Crystal & Case & Method & Remark & Result \\
\hline
La,P co-doped antipolar orthorhombic Pbca HfO$_2$ with 3.12% La and 3.12% P on the cation sites & 0 GPa, Hf$_{30}$LaPO$_{64}$ quasirandom supercell, single configuration & r²SCAN+rVV10 & - & average Bader charge of La 2.15 e; average Bader charge of Hf 2.73 e; average Bader charge of P 3.83 e; average Bader charge of O -1.37 e \\
La/P co-doped tetragonal Hf$_{0.5}$Zr$_{0.5}$O$_2$ (P42/nmc) with 3.12% La and 3.12% P on the cation sites & 0 GPa, Hf$_{15}$Zr$_{15}$LaPO$_{64}$ quasirandom supercell, single configuration & r²SCAN+rVV10 & - & average Bader charge of La 2.15 e; average Bader charge of Hf 2.74 e; average Bader charge of Zr 2.70 e; average Bader charge of P 3.87 e; average Bader charge of O -1.37 e \\
tetragonal P42/nmc HfO$_2$ with La substituting 6.25% of the cation sites and H substituting 3.12% of the anion sites & 0 GPa, Hf$_{30}$La$_2$O$_{62}$H$_2$ quasirandom supercell, single configuration & r²SCAN+rVV10 & the tetragonal cell is distorted, and is tetragonal only on average & average Bader charge of La 2.15 e; average Bader charge of Hf 2.73 e; average Bader charge of O -1.37 e; average Bader charge of H -0.61 e \\